Within ωB97X-D3(BJ), gaseous InF3(py)⁺ (doublet, in loosely held pieces, cation of: trifluoro(pyridine)indium) is found to have a shortest In–F distance of 1.898 Å and a distance between In and N of 4.614 Å.